DFT results

According to r²SCAN+rVV10, a free-standing (-101) film of 8 cation layers cut from monoclinic (P21/c) ZrO2 (with 5 H2O taken up on each face per 35 Å² cell) (remark: not checked against measurements) has a cation layer 1–2 spacing (surface layer = 1, avg. of both sides) of 1.899 Å, a cation layer 2–3 spacing (surface layer = 1, avg. of both sides) of 2.008 Å, a cation layer 3–4 spacing (surface layer = 1, avg. of both sides) of 1.986 Å and a cation layer 4–5 spacing (surface layer = 1, avg. of both sides) of 1.978 Å.
According to r²SCAN+rVV10, a free-standing (111) film of 5 cation layers cut from polar orthorhombic (Pca21) HfO2 (polar axis c, with 1 × (OH⁻ added on the positive face and H⁺ added on the negative face) per 45 Å² cell) (remark: not checked against measurements) has a cation sublattice layer spacing L1–L2 (L1 at the positive face of the polarization P) of 2.949 Å, a cation sublattice layer spacing L2–L3 (L1 at the positive face of the polarization P) of 2.932 Å, a cation sublattice layer spacing L3–L4 (L1 at the positive face of the polarization P) of 2.941 Å and a cation sublattice layer spacing L4–L5 (L1 at the positive face of the polarization P) of 2.926 Å.
According to r²SCAN+rVV10, a polar o-phase (Pca21) Hf₀.₅Zr₀.₅O₂ (010) film with 8 layers of metal ions and vacuum on both sides (bare faces, alternately stacked Hf and Zr planes, polar direction parallel to c) (remark: not checked against measurements) has a cation layer 1–2 spacing (surface layer = 1, avg. of both sides) of 2.264 Å, a cation layer 2–3 spacing (surface layer = 1, avg. of both sides) of 2.701 Å, a cation layer 3–4 spacing (surface layer = 1, avg. of both sides) of 2.333 Å and a cation layer 4–5 spacing (surface layer = 1, avg. of both sides) of 2.697 Å.